[DFT (r2SCAN)] GeSi₁₄C in P3m1, trigonal, uniaxial [112̄0] strain of +1.6%, laterally clamped: density of states within about 0.4 eV of the Fermi level = 0.057 states/eV per atom
[rev-vdW-DF2] W3MoSe2Te6 in Pm, -4.5% biaxial strain in the (001) plane, other dimensions held: density of states within about 0.4 eV of the Fermi level = 0.316 states/eV per atom, energy relative to the unstrained cell = 67.23 meV/atom, mean in-plane stress, positive in tension = -10.60 GPa